DFT results

Compound  System  Functional  Remark  per-molecule reaction energy ΔEr (from the uncoated surface and gaseous reactant, ΔEr < 0 favorable) [eV]  Φ_bare [eV]
bare Pt(111) surface  ordered monolayer of the phosphonic acid C12H27O3P (R-PO(OH)2 → RPO3* + H2, R = dodecyl), 4.28 molecules per nm², 2 per cell  BEEF-vdW on rev-vdW-DF2 geometries  not checked against measurements  -0.02  5.92